[PET-OMAD-S (machine-learned potential)] Ru3OsSe8 [No. 148]: isotropic aggregate VS = 3.320 km s⁻¹, Debye temperature (elastic) = 423.2 K
[SevenNet-0 (machine-learned potential)] Sc3LaS4 [No. 221]: isotropic aggregate VS = 2.718 km s⁻¹, Debye temperature (elastic) = 334.7 K